Formula  Space group  System  Functional  Remark  Energy of formation [eV]
ordered AlAs0.25Sb0.75  P3m1, #156  neutral antimony on the arsenic site, 72 atoms per supercell, pure elements as reference  r²SCAN  -  0.45
Sr2CaIn2As4  P-1  neutral Ca vacancy, 36-atom cell, from the pure elements  BEEF-vdW  doubtful: it includes the strain energy of another functional's geometry  2.59
SnGeSi2O8  P-4, #81  neutral tin on the silicon site, 24 atoms per supercell, pure elements as reference  r²SCAN+D3(BJ)-ATM  -  5.02
Cs2TlCl5  I4mm  neutral Tl vacancy, 32-atom cell, from the pure elements  HSE  doubtful: it includes the strain energy of another functional's geometry  4.49
Hf8Al2C3N3  P-3m1  neutral N-on-C antisite (site 1 of 2), 48-atom cell, from the pure elements  MACE-MPA-0 (machine-learned potential)  -  -1.92
ordered In0.625Ga0.375As  P3m1, #156  neutral arsenic on the gallium site, 32 atoms per supercell, pure elements as reference  DFT-LDA  doubtful: it includes the strain energy of another functional's geometry  1.53
In2GaP3  Pmn21, #31  neutral oxygen at an interstitial site, 24 atoms per supercell, pure elements as reference  r²SCAN  -  -1.52
platinum disulfide (PtS2)  Fd-3m, #227  neutral sulfur vacancy, 24-atom simulation cell, S-rich chemical potentials  TPSS  doubtful: it includes the strain energy of another functional's geometry  1.73